DFT results

According to r2SCAN+rVV10, Rb4La3SbS8 (R-3m) has an effective mass of electrons of 0.80 m0.

According to r²SCAN, CaYCu4 (Immm) has an Y 4d electron count per atom (filled states) of 2.2, an occupied Y 4d band center relative to the Fermi level of -2.36 eV, a Cu 3d electron count per atom (filled states) of 9.8 and an occupied Cu 3d band center relative to the Fermi level of -3.16 eV.

According to r²SCAN, Zr3Co2RhGa3 (P-62m) has an average interband contribution to Im(ε) in the 800–2500 nm range of 21.

According to r²SCAN, PdPtCuSn (I-4m2) has a L* of 76, an a* value of 4, a CIE 1976 b* coordinate of 1 and a C*ab of 4.